First-principles data

| Compound | Symmetry | System | Functional | Remark | Formation energy [eV/atom] | measured |
|---|---|---|---|---|---|---|
| Hf4 S1 Se4 Te3 | P3m1 | - | LDA | doubtful: it includes the strain energy of another functional's geometry | -1.17 | - |
| As1 Nb1 P3 Ta3 | Cm | - | PBE | - | -0.86 | - |
| Ge1 O8 Si1 Sn2 | Imm2 | - | r²SCAN | - | -2.01 | - |
| pilsenite (Bi₄Te₃) | - | - | PBE+D3 | doubtful: it includes the strain energy of another functional's geometry | -0.18 | - |
| Ga1 O6 Sc3 | R3̄ | - | SCAN | doubtful: it includes the strain energy of another functional's geometry | -3.36 | - |
| Fe3NiB4 | Pmn21 | - | PBEsol | - | -0.43 | - |
| Mo1 N2 W1 | P3m1 | - | PBE | doubtful: it includes the strain energy of another functional's geometry | -0.29 | - |
| Bi1 Sb1 Sn1 Te4 | R3m | - | SevenNet-l3i5 (machine-learned potential) | doubtful: it includes the strain energy of another functional's geometry | -0.22 | - |
| C54 TiSi₂ | - | - | PET-MAD-S 1.6 (machine-learned potential) | - | -0.53 | formation enthalpy -42.9 kcal/mol (orthorhombic) |
| orthorhombic ZnGeN2 | Pna21 | - | optB88-vdW | doubtful: it includes the strain energy of another functional's geometry | -0.33 | - |
| Mo1 Re1 S4 | Cm | 2D sheet, 1L | MACE-MPA-0 (machine-learned potential) | doubtful: it includes the strain energy of another functional's geometry | -0.62 | - |
| C1 Mo1 Ti1 | P3m1 | - | SevenNet-0 (machine-learned potential) | - | -0.55 | - |
| Al4 Mg1 O8 Zn1 | F4̄3m | - | SevenNet-0 (machine-learned potential) | - | -2.84 | - |
| Cu1 O2 Sn1 | P4mm | 2D sheet, 1L | PBEsol | doubtful: it includes the strain energy of another functional's geometry | -0.77 | - |
| In2 Se1 Te1 | R3m | 2D sheet, 1L | LDA | - | -0.35 | - |
| Nb1 S2 | P4₂/mnm | - | AM05 | doubtful: it includes the strain energy of another functional's geometry | -0.86 | Nb1 S2 (phase not stated): formation enthalpy -356 kJ/mol, or -1.23 eV/atom (298.15 K) |